| compound | system | method | remark | polar displacement of the metals along the metal-oxygen chain axis [Å] |
|---|---|---|---|---|
| monolayer TaOI2 (NbOI2 type) | optimized from a polar starting geometry | GGA-PBEsol | the same calculation in r2SCAN+rVV10 missed its lab check; it has no polar well | 0.000 |
| 1L-NbOI2 (NbOI2-type) | +2% uniaxial strain along the halogen-bridged direction with the perpendicular axis clamped, polar-start relaxation | r2SCAN+rVV10 | this method missed its lab check | 0.106 |
| NbOI2-type NbOClI monolayer, Cl above / I below | optimized from a polar starting geometry | LDA | the same calculation in r2SCAN+rVV10 missed its lab check; it has no polar well | 0.000 |